Q: What does HSE06 hybrid DFT give for tetragonal ordered W₁.₅Mo₁.₅Pt (space group P4̄m2) (remark: without LO-TO splitting)?
A: The highest zone-center phonon frequency is 233 cm-1.

Task: estimate the DFT-LDA result for triclinic CaAgGaSe₂S (space group P1).
Answer: mean electron effective mass 0.15 m_e

Q: What does PET-MAD-S 1.6 (machine-learned potential) give for gallium antimonide-I?
A: The volume is 28.9 Å³/atom.

Q: What does HSE06 hybrid DFT give for Ba2La2O5 (space group C2/m) (on the lattice of Ba2Y2O5)?
A: The calculated band gap is 4.02 eV.

Task: estimate the DFT-LDA result for tetragonal YZr₅Al₄ (space group P4/mmm) (remark: doubtful: the average over energy may be far from the value at the Fermi level itself, and can even change the other way).
Answer: density of states within about 0.2 eV of the Fermi level 0.915 states/eV per atom

Task: estimate the HSE06 hybrid DFT result for MgSnGe2O4 (space group I4mm).
Answer: calculated band gap 2.16 eV

Q: What does r2SCAN meta-GGA give for NiAs-type magnesium selenide (biaxially strained by +0.75% in the (0001) plane)?
A: The lattice constant a is 3.870 Å, the lattice constant c is 6.386 Å, the density is 4.141 g/cm³, the mean distance to the nearest neighbour is 2.746 Å, the shortest distance from Mg to its first shell of neighbours is 2.746 Å and the longest distance from Mg to its first shell of neighbours is 2.746 Å.
As measured, unstrained MgSe (rock salt, Fm-3m) has a density of 4.21 g/cm³.

Task: estimate the HISS result for orthorhombic CaPb₄S₅ (space group Immm).
Answer: calculated band gap 1.48 eV

Q: What does DFT (PBEsol) give for trigonal AlB₅N₆ (space group P3m1) (biaxially strained by +0.75% in the (0001) plane)?
A: The energy relative to the unstrained cell is 1.879 meV/atom and the mean in-plane stress, positive in tension is 6.186 GPa.

Q: What does MACE-MPA-0 (machine-learned potential) give for orthorhombic DyYTi₄Co₄ (space group Cmmm)?
A: The formation energy is -0.32 eV/atom.

Task: estimate the HLE17 result for tetragonal ZnTlAlS₄ (space group I4̄) (remark: doubtful).
Answer: hole mass (harmonic mean over directions) 1.151 m_e

Task: estimate the PBEsol+D3(BJ) result for antifluorite magnesium silicide (biaxially strained by +1% in the (111) plane).
Answer: energy relative to the unstrained cell 1.876 meV/atom and mean in-plane stress, positive in tension 1.385 GPa